With r²SCAN, we obtain for the 197Au Mössbauer spectrum of Au4Cu2Ca in I4/mmm a quadrupole splitting (Au) of 2.08 mm/s, a field gradient Vzz (Au) of 19.4 ×10²¹ V/m² and a field gradient's asymmetry (Au) of 0.24.